DFT results

C1 N3 Ti4 (Cmmm), -2% (001) biaxial strain | LDA | cell volume per atom 9.0 Å^3/atom